First-principles data

A (1 0 1) slab of tantalum silicide (Ta2Si) (space group I4/mcm, tetragonal) (film thickness 3.9 Å) was studied in DFT (PBE), where its electronic DOS in a window of about ±0.2 eV centered on the Fermi energy equals 0.873 states/eV per atom.

Within DFT (PBE), a (1 1 0) slab of rock-salt TiN (space group Fm-3m, cubic) (film thickness 6.0 Å) is found to have an electronic DOS in a window of about ±0.2 eV centered on the Fermi energy of 0.521 states/eV per atom.

Within DFT (PBEsol), a (1 0 0) slab of zirconium titanium silicide (ZrTiSi2) (space group Pmn21, orthorhombic) (film thickness 7.4 Å) is found to have an electronic DOS in a window of about ±0.2 eV centered on the Fermi energy of 0.593 states/eV per atom.

Within DFT (PBE), a (0 0 1) slab of intermetallic Co2Cu (space group P2/m, monoclinic) (film thickness 12.3 Å) is found to have an electronic DOS in a window of about ±0.2 eV centered on the Fermi energy of 1.049 states/eV per atom, a DOS spin polarization near EF of -68.25 % and a maximum site-projected spin moment of 1.772 μ_B.

intermetallic GaAl2 (space group C2/c, monoclinic) was studied in DFT (PBEsol), where its electronic DOS in a window of about ±0.2 eV centered on the Fermi energy equals 0.380 states/eV per atom.

Within DFT (PBE), the (010) surface of LiBC5 (space group Amm2) (3.8 Å film) is found to have an electronic DOS in a window of about ±0.2 eV centered on the Fermi energy of 0.172 states/eV per atom.

Within PBE+D3(BJ), InGa2PSb2 (space group P3m1, trigonal) is found to have an electronic DOS in a window of about ±0.2 eV centered on the Fermi energy of 0.100 states/eV per atom.

A (1 1 0) slab of vanadium platinum silicide (VPtSi) (space group F-43m, cubic) (film thickness 10.2 Å) was studied in DFT (LDA), where its electronic DOS in a window of about ±0.2 eV centered on the Fermi energy equals 0.839 states/eV per atom, its DOS spin polarization near EF equals 9.18 % and its maximum site-projected spin moment equals 1.226 μ_B.

A (1 1 0) slab of indium lead telluride (InPbTe2) (space group P4/mmm, tetragonal) (film thickness 6.3 Å) was studied in DFT (PBEsol) (remark: doubtful), where its electronic DOS in a window of about ±0.2 eV centered on the Fermi energy equals 0.336 states/eV per atom.

Within PW91, a (111) film of intermetallic AuCu3 (thickness ≈ 11 Å, Ag substituted for the outermost Cu) (remark: doubtful) is found to have an electronic DOS in a window of about ±0.2 eV centered on the Fermi energy of 0.365 states/eV per atom.

Within DFT (PBEsol), a (11-20) slab of tantalum niobium carbide (TaNbC2) (space group P-6m2, hexagonal) (film thickness 4.6 Å) is found to have an electronic DOS in a window of about ±0.2 eV centered on the Fermi energy of 0.596 states/eV per atom.

Within DFT (PBEsol), a (1 1 0) slab of intermetallic CoFe (space group Pm-3m, cubic) (film thickness 4.0 Å) is found to have an electronic DOS in a window of about ±0.2 eV centered on the Fermi energy of 0.804 states/eV per atom, a DOS spin polarization near EF of -53.87 % and a maximum site-projected spin moment of 2.796 μ_B.